Within HISS, hydrogen interstitial (H_i) in a-In-Ga-Zn-O with In:Ga:Zn = 10:1:1 (remark: a learned potential made the glass; the activation energy is too high, to judge by measurements) is found to have a standard deviation among samples of the long-range migration barrier measured from the deepest site, charge +1 of 0.16 eV. Within rev-vdW-DF2//r²SCAN+rVV10, ClF3 on freestanding 1L-WS2 (non-dissociative adsorption, θ = 0.72 nm⁻²) (remark: not checked against measurements) is found to have an adsorption energy (negative if bound) of -0.39 eV. Cleavage on the (11-22) plane of AlN (P63mc) (wurtzite structure, a corrugated cut whose sides interlock by 0.31 Å, with Al outermost on one side and N on the other) was studied in r2SCAN (remark: this cut was chosen for its relaxed work, and a flat one may break fewer bonds), where its surface broken bond density D_b equals 19.0 per nm². Within rev-vdW-DF2, SiF overlayer on Ti5Si3(0001) with both Si and Ti exposed (lateral cell area: 1.44 nm²) (remark: the program warned about an electronic state) is found to have a Δq_Bader per adsorbate (mean, negative for electron gain) at 8.3 nm⁻² of -0.31 e. the protonolysis reaction Nb(CH3O)2Cl3(g) + CH3OH(g) → Nb(CH3O)3Cl2(g) + HCl(g) was studied in PBE0-D3(BJ)//ωB97X-D3(BJ) (remark: the same calculation in ωB97M-V missed its lab check on activation energies; the saddle lies below the separated products), where its singlet TS enthalpy relative to isolated reactants (T = 298 K) equals -2.3 kJ/mol. Within r2SCAN, an O atom (bonded to 4 Zn; 3.13 Å from the defect) at an O vacancy holding one H (charge +1; as H on metal; the missing O was bonded to 1 Ga and 2 Zn; nearest metals Ga at 1.7 Å, Zn at 1.9 Å, Zn at 2.1 Å, Ga at 3.2 Å and Zn at 3.2 Å) in amorphous gallium-zinc oxide (1:5 Ga:Zn) (remark: such values missed their lab check; a learned potential made the glass) is found to have an oxygen-17 quadrupolar coupling C_Q of -1.32 MHz and an asymmetry parameter of the nuclear quadrupole interaction of 0.27. Within r2SCAN, interstitial H in a stack of monoclinic HfO2(001) between TiN(111) electrodes (2.8 Å inside the electrode from interface 1, 6.3×10¹³ per cm²) (remark: one site in one model; only its sign was checked against measurements) is found to have a ΔΦ_B,n (> 0 when the effective work function increases) of 0.02 eV. Within PBEsol on rescaled r²SCAN geometries (VASP), the Se monovacancy at an I₂-type intrinsic stacking fault on the (0001) plane of CdSe (No. 186) (defect charge of 0) (remark: not checked against measurements) is found to have a segregation energy at the site closest to the fault plane (negative = bound) of 0.028 eV and a minimum segregation energy among sites near the fault, negative if attractive of -0.006 eV.